First-principles data

Task: estimate the r2SCAN+rVV10 result for wurtzite GaN with Sc on 8.33% of the cation sites ((0001) film at +1% biaxial strain, one quasi-random Ga44Sc4N48 cell, uniform polarization reversal through the layered hexagonal structure).
Answer: ferroelectric polarization Ps along c, half of the total reversal 2P_s 126.3 μC cm⁻², mean displacement of the anion sublattice relative to the cation sublattice 1.224 angstrom and path-averaged dynamical charge of the anion -3.01 e

Q: What does GGA-PBEsol give for B4 GaN with 4.17% cation deficiency and 4.17% nitrogen deficiency in the form of charge-compensating vacancies (stress: 0, cell: Ga46N46, polarization switching: homogeneous, path: via layered hexagonal)?
A: The ferroelectric polarization Ps along c, half of the total reversal 2P_s is 121.4 μC cm⁻².

Q: What does DFT-LDA give for wurtzite AlN with Sc on 33.3% of the cation sites, with the dopants confined to every second basal plane (stress-free, Al32Sc16N48 cell, uniform polarization reversal through the layered hexagonal structure)?
A: The ferroelectric polarization Ps along c, half of the total reversal 2P_s is 114.3 μC cm⁻².

Q: What does r2SCAN+rVV10 give for wurtzite GaN with Y on 8.33% of the cation sites ((0001) film at -2% biaxial strain, one quasi-random Ga44Y4N48 cell, uniform polarization reversal through the layered hexagonal structure)?
A: The ferroelectric polarization Ps along c, half of the total reversal 2P_s is 136.2 μC cm⁻², the mean displacement of the anion sublattice relative to the cation sublattice is 1.340 angstrom and the path-averaged dynamical charge of the anion is -2.91 e.

Q: What does r2SCAN+rVV10 give for wurtzite GaN with B on 8.33% of the cation sites ((0001) film at +1% biaxial strain, one quasi-random Ga44B4N48 cell, uniform polarization reversal through the layered hexagonal structure)?
A: The ferroelectric polarization Ps along c, half of the total reversal 2P_s is 134.6 μC cm⁻², the mean displacement of the anion sublattice relative to the cation sublattice is 1.225 angstrom and the path-averaged dynamical charge of the anion is -3.00 e.

Task: estimate the r2SCAN meta-GGA result for wurtzite-type AlN with gadolinium substituted on 8.33% of the cation sites ((0001)-oriented film at -1% epitaxial strain, biaxial, one Al44Gd4N48 special quasirandom structure, uniform switching through the hexagonal layered (h-BN-type) phase).
Answer: ferroelectric polarization Ps along c, half of the total reversal 2P_s 132.0 μC cm⁻²

Task: estimate the GGA-PBEsol result for wurtzite Zn0.67Mg0.33O doped with Y (8.33% of cation sites), charge-compensated by cation vacancies (4.17% of cation sites) (cell relaxed to zero stress, single Zn26Mg16Y4O48 SQS, all units switched together via the layered hexagonal phase) (remark: includes an atom's hop to another site).
Answer: ferroelectric polarization Ps along c, half of the total reversal 2P_s 78.6 μC cm⁻²

Task: estimate the r2SCAN+rVV10 result for wurtzite-type GaN with scandium substituted on 16.7% of the cation sites ((0001)-oriented film at -2% epitaxial strain, biaxial, one Ga40Sc8N48 special quasirandom structure, uniform switching through the hexagonal layered (h-BN-type) phase).
Answer: ferroelectric polarization Ps along c, half of the total reversal 2P_s 135.2 μC cm⁻², mean displacement of the anion sublattice relative to the cation sublattice 1.331 angstrom and path-averaged dynamical charge of the anion -2.91 e